DFT results

At the r²SCAN+rVV10 level, tetragonal PbCl₂ in P4/nmm (spin-paired calculation) shows a ΔE_f of -1.40 eV per atom. In experiments on PbCl2 (C23, Pnma), the formation enthalpy is -359.1 kJ/mol (298 K).